DFT results

[PBEsol+D3(BJ)] Sn2Si3GeSe12 (space group P1) (remark: doubtful: it includes the strain energy of another functional's geometry): enthalpy of mixing ΔH_mix from the C2/c end members SnGe2Se6 and SnSi2Se6 = -0.634 meV per atom